Fe-Pd-Pt compound FePd₂Pt₅ [P4/mmm, tetragonal] / DFT-r2SCAN / formation energy per atom: -0.18 eV atom⁻¹
stannite Cu2HgGeTe4 [I-42m], (001) surface / r²SCAN+rVV10 / surface energy per unit area: 0.46 J m-2
barium indium oxide (Ba₇In₃O₂) [Cmmm, orthorhombic], (021) slab / DFT-r2SCAN / surface energy per unit area: 0.50 J m-2
TiNi6Ga [P4/mmm], wavelength: 555, thickness: 200 / DFT-PBEsol / minimum ħω_p over polarizations: 2.91 eV / ω_p,mid/ω_p,max (principal values): 1 / spectral reflectance at 555 nm: 62 % / plasmonic figure of merit −ε′/ε″ at 555 nm: 0.30 / L* colour parameter: 84 / colour coordinate a*: 3
Th-Pt compound Th₃Pt [Cmcm, orthorhombic] / DFT-r2SCAN / theoretical density: 12.80 g cm⁻³ / energy above the lowest-energy combination of other phases: 9 meV atom⁻¹ / cohesive energy per atom: 6.51 eV atom⁻¹ / density of states at the Fermi energy: 1.05 per eV per atom
SrCdTl [C2/m] / DFT-r2SCAN / theoretical density: 7.50 g cm⁻³ / energy above the lowest-energy combination of other phases: 6 meV atom⁻¹ / cohesive energy per atom: 2.08 eV atom⁻¹ / density of states at the Fermi energy: 0.41 per eV per atom
Y-Ni-Al compound Y₄Ni₃Al [Pmm2, orthorhombic] / r²SCAN, for the best-conducting or the mean polarisation / lowest plasmon energy for the most conductive or the average polarisation: 13.16 eV
pekovite (SrSi₂B₂O₈) / Boltzmann equation in the hybrid HSE06 / off-diagonal fraction κ_OD/κ_L at 300 K from phonon Boltzmann transport at the HSE06 level: 10.60 % / ratio of maximum to minimum directional lattice thermal conductivity at 300 K from the Boltzmann transport equation with HSE06: 1.15 / smallest principal value of the lattice thermal conductivity tensor at 300 K (HSE06): 5.20 W/m·K / mean ratio of phonon linewidth to phonon frequency at 300 K from the Boltzmann equation with HSE06 force constants: 1.13 % / mean phonon thermal conductivity at 300 K from Boltzmann transport with the HSE06 hybrid functional: 5.71 W/m·K
V-Fe compound V₆Fe₇ [R-3m, rhombohedral] / r²SCAN, from the optical spectrum / plasma frequency of the conduction electrons: 2.36 eV
nickel zinc antimonide (Ni₆ZnSb) [Fm-3m, cubic], (111) slab / DFT-r2SCAN / surface energy per unit area: 1.60 J m-2
hafnium tantalum nitride (Hf₄TaN₅) [I4/m, tetragonal], (310) slab / DFT-r2SCAN / surface energy per unit area: 1.58 J m-2
strontium copper oxide (SrCu₃O₄) [Cmmm, orthorhombic] / r²SCAN+U / average volume per atom: 13.3 Å³/atom
La₆BO₆N₃ [Cmcm, orthorhombic] / DFT-r2SCAN / formation energy per atom: -2.91 eV atom⁻¹
magnesium mercury telluride (Mg₂HgTe₃) [Imm2, orthorhombic] / an optimally tuned hybrid with spin-orbit coupling / calculated band gap: 2.15 eV
barium copper oxide (Ba₂Cu₂O₃) [C2/m, monoclinic], (201) slab / DFT-r2SCAN / surface energy per unit area: 0.61 J m-2
luzonite-type GaIn₃As₄ [P-43m, cubic] / r²SCAN+rVV10 / a-axis lattice thermal conductivity at 300 K (r2SCAN, phonon BTE): 18.07 W/m·K / lattice thermal cond. κ_latt ∥ b (T = 300 K, r2SCAN, Boltzmann eq.): 18.07 W/m·K / κ_L along c at 300 K (r2SCAN-BTE): 18.07 W/m·K / mean free path above which phonons carry half of the heat at 300 K (Boltzmann transport, r²SCAN): 286.1 nm / average lattice thermal conductivity κ_L at 300 K without isotope scattering (Boltzmann transport equation, r2SCAN): 18.11 W/m·K / 4ph share of heat-carrying phonon scattering at T = 300 K in vdW-corrected r2SCAN: 15.4 %; vs measured: Ga0.25In0.75As (alloy, F-43m): thermal conductivity 0.08 W/(cm K) (polycrystal, 300 K)
triclinic iron vanadate [P-1, triclinic] / r²SCAN+U / formation energy per atom: -2.07 eV atom⁻¹; vs measured: formation enthalpy -277.72 kcal/mol (298 K)
ZnGeAsP [I212121] / Boltzmann equation in r²SCAN+rVV10 / relative coherence contribution to the lattice thermal conductivity at 300 K (BTE, r2SCAN): 0.00 % / κ_L anisotropy (max/min) at 300 K from the r²SCAN phonon BTE: 1.09 / lattice thermal conductivity along the least conductive direction at 300 K (BTE, r2SCAN): 22.35 W/m·K / mean fractional phonon linewidth at T = 300 K from r²SCAN Boltzmann transport calculations: 0.70 % / isotropic average of the lattice thermal conductivity tensor at 300 K (Boltzmann transport, r2SCAN meta-GGA): 23.21 W/m·K
hP16-WB3 [P63/mmc] / DFT-r2SCAN / average volume per atom: 9.2 Å³/atom
CdAg₂SiTeS₃ [Cm, monoclinic] / PBEsol, with the gap widened to HSE06's / electronic dielectric constant with a scissor shift to the HSE06 band gap: 6.4 / static permittivity ε_s (HSE06-corrected band gap): 10.1
BiSbS₃ [Pnma, orthorhombic] / HSE06 with spin-orbit coupling, on the junction's k-mesh / calculated bandgap of the junction crystal including SOC: 1.37 eV
gallium sulfide (Ga₂S₅) [C2/c, monoclinic] / HSE06+D3 / calculated direct band gap: 2.55 eV / calculated E_g^SOC: 2.55 eV / theoretical density: 3.42 g cm⁻³ / energy above the lowest-energy combination of other phases: 66 meV atom⁻¹
ErFe2Co2B [Cmm2] / DFT-r2SCAN / B_0: 156 GPa
InSb₃Se₆ [R3m, rhombohedral] / r²SCAN+rVV10 / B_0: 36 GPa
In-Sn compound In₆Sn [R-3, rhombohedral] / DFT-r2SCAN / magnetization M: 0.00 μB/atom
tetragonal silver indium selenide / DFT-r2SCAN / shear modulus: 14 GPa / elastic modulus (E): 37 GPa
Al₂Ge₄O₁₁ [P-1, triclinic] / DFT-r2SCAN / ε_∞ (r2SCAN): 3.50
CuCdAlS3 [Cm] / DFT-r2SCAN / theoretical density: 4.05 g cm⁻³ / energy above the lowest-energy combination of other phases: 28 meV atom⁻¹ / cohesive energy per atom: 3.79 eV atom⁻¹
magnesium orthogermanate [Fd-3m, cubic], (211) slab / DFT-r2SCAN / surface energy per unit area: 1.90 J m-2
HgLi₂SiSe₄ [I-42m, tetragonal] / G₀W₀@r²SCAN / onset energy of fast electron-initiated impact ionization (G0W0): 7.08 eV / calculated G0W0 band gap used for the impact ionization rates: 2.65 eV / onset energy of fast impact ionization for holes (G0W0): 4.2 eV / electron lifetime τ(E_c + 15 eV) from G_0W_0: 0.74 fs
cerium nickel zinc silicide (Ce₂Ni₃ZnSi₄) [P-4m2, tetragonal], (112) slab / DFT-r2SCAN / vacuum work function: 4.03 eV
FePSe [P2₁/c, monoclinic] / AMSET (on HSE06's bands) / μ_n (photodiode): 38.1 cm2/V·s / photodiode hole mobility μ_h: 66.2 cm2/V·s